1. aqueous [PbCl(OH)(H2O)2], seesaw, singlet: B3LYP-D4/C-PCM with no outer waters internuclear distance of the Pb–Cl bond 2.709 Å, Pb–OH bond length 2.243 Å, d<sub>min</sub>(Pb–OH2) 2.666 Å, longest Pb–OH2 bond length 2.682 Å